## a-SiO₂ with 4.1 surface OH sites per nm², band of the C-C stretch of CH3 bonded to C (mixed with the N-C stretch of CH3 bonded to N; the higher in wavenumber of 2 such; 2 modes per cell) at the reacting site before the step O-H* + (O)2Hf(NEtMe)2* → (O)3Hf(NEtMe)* + HNEtMe (earlier: Hf(NEtMe)4 binds at O-H and loses NEtMe as HNEtMe, then the grafted group loses NEtMe as HNEtMe to another O-H), cell area 1.5 nm²
rev-vdW-DF2 results
remark: such values missed their lab check in r2SCAN+rVV10; one small patch, and a learned potential made the glass
harmonic freq. (intensity-weighted avg.): 1039 cm-1